First-principles data

formula & theory & E_onset (α = 10 μm⁻¹) [eV] & reflectivity R(λ = 589 nm) [%] & refractive index at a wavelength of 589 nm & optical constant k at λ = 589 nm & refractive index at a wavelength of 193 nm & measured \\
\hline
cubic perovskite CaTiO₃ & DFT-HSE06 & 4.226 & 14.09 & 2.202 & 0.000 & 2.376 & CaTiO3 (perovskite, Pnma): refractive index 2.34 (at 589 nm) \\